First-principles data

Q: What does r²SCAN give for Y2MnSe2S2 in Imma?
A: The calculated band gap is 1.02 eV.